Calculated properties

Calculations on tetragonal B2GeRu5Sc2 [P4/mbm] with r²SCAN yield a wavelength (dip in reflectance) of 530 nm and a reflectance (dip in reflectance) of 38 %.

Calculations on AgSO3F [P21] with r²SCAN yield a hole mass (along b) of 2.4 m_e, a hole mass (along a) of 6.5 m_e and a hole mass (normal to the ab plane) of 33 m_e.

Calculations on monoclinic Au2Ba2Pd [C2/m] with r²SCAN yield a reflectance (450 nm) of 34 %, a reflectance (550 nm) of 38 %, a reflectance (633 nm) of 43 % and a reflectance (650 nm) of 44 %.

With HSE, we obtain for monoclinic CoHfLa2O6 [P21/c] a calculated least direct gap of 4.59 eV and a calculated band gap with spin-orbit coupling of 4.48 eV.

Calculations on monoclinic CdO3Zn2 [Cc] with r²SCAN yield an electron mass (at 2° from a) of 0.13 m_e, an electron mass (along b) of 0.14 m_e and an electron mass (at 2° from the normal to the ab plane) of 0.14 m_e.

With r²SCAN, we obtain for tetragonal AgBa2Ga3Pt4 [P-4m2] a calculated band gap of 0.00 eV.

Calculations on Sc2Mn3Co [C2/m] with r²SCAN yield an electrons per atom (filled shells, Sc 3d) of 2.0, a band centre from the Fermi level (filled shells, Sc 3d) of -1.64 eV, an electrons per atom (filled shells, Mn 3d) of 5.7, a band centre from the Fermi level (filled shells, Mn 3d) of -2.81 eV, an electrons per atom (filled shells, Co 3d) of 7.9 and a band centre from the Fermi level (filled shells, Co 3d) of -1.70 eV.

Calculations on hexagonal BiCsSn [P63mc] with r2SCAN+rVV10 yield a volume of 42.7 Å³ per atom.